| Compound | System | Theory | Remark | log10 θ_mol,eq (fractional, non-reactive) at 400 °C |
|---|---|---|---|---|
| amorphous Al2O3 with 7.2 OH per nm² | MoO2Cl2 adsorbed on a full inhibitor layer of methanethiol (bound by MeSH + OH* → CH3S* + H2O; 4.5 per nm²), less one molecule per cell,, 1.11 nm² cell, gas at 10 Pa | transition-state theory on rev-vdW-DF2//r²SCAN+rVV10 | not checked against measurements; one patch of a glass that a learned potential made; the slab has a lower form; with estimated vibrations | -5.9 |